Task: estimate the r²SCAN result for GaMg6Zn (space group No. 12).
Answer: average DOS within approximately ±0.4 eV of the Fermi level 0.361 states/eV per atom

Task: estimate the HSE06+D3(BJ) result for a neutral v_Mo center in Mo2NbS8Ti (space group No. 44) (24-atom cell) (remark: doubtful: the cell, or its vacuum, may be too small for this result).
Answer: average DOS within approximately ±0.4 eV of the Fermi level 0.176 states/eV per atom, degree of spin polarisation around EF -2.31 % and net spin magnetisation per cell 2.643 Bohr magnetons

Task: estimate the r2SCAN+rVV10 result for an As_Si center (site 4 of 11) in CSi11 (space group No. 156) (2.27% As).
Answer: average DOS within approximately ±0.4 eV of the Fermi level 0.104 states/eV per atom

Q: What does GGA-PBEsol give for Ag3Li2Lu (space group No. 164)?
A: The average DOS within approximately ±0.4 eV of the Fermi level is 0.474 states/eV per atom, the isotropic shear modulus μ (Hill approximation) is 19.59 GPa, the E_Hill is 52.92 GPa, the Γ-point frequency of the computational cell's topmost phonon branch is 368.1 cm⁻¹, the Poisson's ratio (Voigt–Reuss–Hill average) is 0.351 and the speed of sound (longitudinal, polycrystalline) is 3.263 km s⁻¹.

Q: What does TM give for a neutral Pt-on-Si antisite (next to 2 Mo, 4 Pt and 2 Si) in MoPt2Si3 (space group Pmc21) (24-atom cell)?
A: The average DOS within approximately ±0.4 eV of the Fermi level is 0.364 states/eV per atom.

Q: What does GGA-PBEsol give for a neutral Zr_Hf center in Ca2HfSb4Zr (space group No. 10) (32-atom cell)?
A: The average DOS within approximately ±0.4 eV of the Fermi level is 0.281 states/eV per atom.

Q: What does r²SCAN give for a Cd_Ag center in Ag2MoPd9 (space group No. 123) (1 in 4)?
A: The average DOS within approximately ±0.4 eV of the Fermi level is 0.888 states/eV per atom.

Q: What does r2SCAN+rVV10 give for a neutral B interstitial in Ir7Si (space group Fm-3m) (32-atom cell)?
A: The average DOS within approximately ±0.4 eV of the Fermi level is 0.653 states/eV per atom.

Q: What does vdW-DF3-opt2 give for Hg substituting for Au (next to 4 Ag and 8 Au) in Au5Ag4 (space group I4/mmm) (1 in 15)?
A: The average DOS within approximately ±0.4 eV of the Fermi level is 0.304 states/eV per atom.

Task: estimate the GGA-PBEsol result for Cr2Mn3V (space group No. 123).
Answer: average DOS within approximately ±0.4 eV of the Fermi level 1.345 states/eV per atom

Q: What does GGA-PBEsol give for a neutral v_Sn center in Ag7Sn (space group No. 225) (32-atom cell)?
A: The average DOS within approximately ±0.4 eV of the Fermi level is 0.297 states/eV per atom.

Q: What does HSE give for a neutral W_V center (site 2 of 6) in MoV14W (space group No. 65) (32-atom cell)?
A: The average DOS within approximately ±0.4 eV of the Fermi level is 1.077 states/eV per atom.

Q: What does HSE give for MgIn5Se8 (space group I-4m2)?
A: The average DOS within approximately ±0.4 eV of the Fermi level is 0.196 states/eV per atom.

Q: What does r²SCAN give for A15 AlV3?
A: The average DOS within approximately ±0.4 eV of the Fermi level is 1.209 states/eV per atom, the degree of spin polarisation around EF is -14.07 % and the largest atomic spin magnetic moment is 0.454 Bohr magnetons.

Q: What does LDA give for Ag5Cu3 (space group No. 166)?
A: The average DOS within approximately ±0.4 eV of the Fermi level is 0.303 states/eV per atom.

Task: estimate the HSE result for a neutral H_i center in C7HfNb2Ta4 (space group No. 2) (28-atom cell).
Answer: average DOS within approximately ±0.4 eV of the Fermi level 0.223 states/eV per atom

Task: estimate the GGA-PBEsol result for a neutral v_Si center (next to 1 Ge and 3 Si) in GeSi3Sn6 (space group No. 1) (30-atom cell) (remark: doubtful: a label or description may not fit the structure that was computed).
Answer: average DOS within approximately ±0.4 eV of the Fermi level 0.264 states/eV per atom

Q: What does MS-PBEl give for MnS2Sc (space group No. 123)?
A: The average DOS within approximately ±0.4 eV of the Fermi level is 0.374 states/eV per atom, the degree of spin polarisation around EF is -53.64 %, the largest atomic spin magnetic moment is 4.274 Bohr magnetons and the mixing enthalpy with respect to Fm-3m ScS and Fm-3m MnS is -16.30 meV atom⁻¹.

Task: estimate the LDA result for a neutral v_Cu center in AlCu2Pt2 (space group No. 166) (35-atom cell).
Answer: average DOS within approximately ±0.4 eV of the Fermi level 0.617 states/eV per atom

Task: estimate the LDA result for GeNi4Si3 (space group No. 31).
Answer: average DOS within approximately ±0.4 eV of the Fermi level 0.299 states/eV per atom

Q: What does GGA-PBEsol give for AsSn2Te (space group No. 164)?
A: The average DOS within approximately ±0.4 eV of the Fermi level is 0.461 states/eV per atom.

Task: estimate the HSE result for CGaV2 (space group No. 194).
Answer: average DOS within approximately ±0.4 eV of the Fermi level 0.415 states/eV per atom

Q: What does r²SCAN give for a neutral W vacancy in Nb6WAl (space group Pm-3) (32-atom cell)?
A: The average DOS within approximately ±0.4 eV of the Fermi level is 0.902 states/eV per atom.

Q: What does GGA-PBEsol give for a neutral v_Ti center in O6Sr2TaTi (space group No. 225) (40-atom cell)?
A: The average DOS within approximately ±0.4 eV of the Fermi level is 0.003 states/eV per atom.

Q: What does LDA give for an In_Al center in AlAu2Pd2 (space group No. 139) (1 in 5)?
A: The average DOS within approximately ±0.4 eV of the Fermi level is 0.317 states/eV per atom.

Task: estimate the r2SCAN+SOC result for Pd3In (space group Pm-3m).
Answer: average DOS within approximately ±0.4 eV of the Fermi level 0.707 states/eV per atom

Task: estimate the mBEEF result for an In_Cr center in CrFr2Se2 (space group No. 72) (1 in 6).
Answer: average DOS within approximately ±0.4 eV of the Fermi level 0.274 states/eV per atom, degree of spin polarisation around EF 99.58 %, net spin magnetisation per cell 21 Bohr magnetons and largest atomic spin magnetic moment 4.009 Bohr magnetons

Task: estimate the HSE result for a Cd_Cu center (site 1 of 4) in Cu7PdPt4 (space group No. 164) (3.57% Cd).
Answer: average DOS within approximately ±0.4 eV of the Fermi level 0.280 states/eV per atom

Q: What does r²SCAN give for a neutral Mg-on-La antisite in MgLa2YO (space group P4/mmm) (30-atom cell)?
A: The average DOS within approximately ±0.4 eV of the Fermi level is 0.790 states/eV per atom.

Task: estimate the r2SCAN+SOC result for C2NbV2 (space group No. 166).
Answer: average DOS within approximately ±0.4 eV of the Fermi level 0.513 states/eV per atom

Task: estimate the r²SCAN result for a neutral O_i center in C4Hf5N (space group No. 12) (30-atom cell).
Answer: average DOS within approximately ±0.4 eV of the Fermi level 0.147 states/eV per atom

Task: estimate the SCAN+rVV10 result for a Zr_Sr center in BaMgO6SrTa (space group No. 216) (1 in 4).
Answer: average DOS within approximately ±0.4 eV of the Fermi level 0.540 states/eV per atom